Ni₂P₂Sm [No. 139], (102) facet, non-spin-polarized by r²SCAN → work function 4.1 eV
Al₂B₂Mn₃ [No. 65], (131) facet by r²SCAN → work function 4.4 eV
Cu₃Ni [No. 221], (211) facet, non-spin-polarized by r²SCAN → work function 4.7 eV
Ti3P-type Nb₃Si [No. 86], (130) facet by r²SCAN → work function 3.9 eV